DFT results

We ran r2SCAN on orthorhombic NiRu<sub>5</sub>Ge<sub>3</sub>Si<sub>3</sub> (space group Imm2) (+2.4% [010] uniaxial strain) and found that its density of electronic states g(E) within roughly 0.4 eV on either side of the Fermi level is 0.392 states/eV per atom, its E(ε) − E(0) is 3.821 meV atom⁻¹ and its uniaxial stress (+ tensile, − compressive) is 3.849 GPa.
We ran PBE on V2CoNiSi8 (space group R3m) (+2% biaxial strain in the (0001) plane) and found that its density of electronic states g(E) within roughly 0.4 eV on either side of the Fermi level is 0.488 states/eV per atom, its E(ε) − E(0) is 10.25 meV atom⁻¹ and its average of the two in-plane principal stresses (tension taken as positive) is 5.549 GPa.
We ran r2SCAN on monoclinic Ge<sub>3</sub>Si<sub>2</sub>C (space group Cm) (remark: doubtful: the cell's symmetry or starting geometry may have kept it from a lower structure) and found that its density of electronic states g(E) within roughly 0.4 eV on either side of the Fermi level is 0.088 states/eV per atom.
We ran rev-vdW-DF2 on MoReS3Se (space group Pmm2) (-0.8% uniaxial strain along [010]) and found that its density of electronic states g(E) within roughly 0.4 eV on either side of the Fermi level is 0.442 states/eV per atom, its E(ε) − E(0) is 0.278 meV atom⁻¹ and its uniaxial stress (+ tensile, − compressive) is -0.446 GPa.
When trigonal Co<sub>8</sub>W<sub>2</sub>NbTi (space group P3m1) (biaxially strained by +2.25% in the (11-20) plane) is calculated with rSCAN, the density of electronic states g(E) within roughly 0.4 eV on either side of the Fermi level is 1.133 states/eV per atom, the DOS spin polarization near E<sub>F</sub> is -25.97 % and the largest local magnetic moment (spin contribution) is 1.703 μB.
We ran PBE on δ-molybdenum mononitride (space group P6<sub>3</sub>mc) (biaxially strained by -0.75% in the (0001) plane) and found that its density of electronic states g(E) within roughly 0.4 eV on either side of the Fermi level is 0.411 states/eV per atom, its E(ε) − E(0) is 2.449 meV atom⁻¹ and its average of the two in-plane principal stresses (tension taken as positive) is -4.655 GPa.
When trigonal ordered Hf<sub>0.2</sub>Ti<sub>0.8</sub>Se<sub>2</sub> (space group P-3m1) (biaxially strained by +0.75% in the (0001) plane) is calculated with PBE+D3(BJ), the density of electronic states g(E) within roughly 0.4 eV on either side of the Fermi level is 0.295 states/eV per atom, the E(ε) − E(0) is 0.866 meV atom⁻¹ and the average of the two in-plane principal stresses (tension taken as positive) is 1.016 GPa.
When trigonal ordered Sn<sub>0.75</sub>Si<sub>0.75</sub>Ge<sub>0.5</sub>C (space group P3m1) is calculated with LDA, the density of electronic states g(E) within roughly 0.4 eV on either side of the Fermi level is 0.294 states/eV per atom.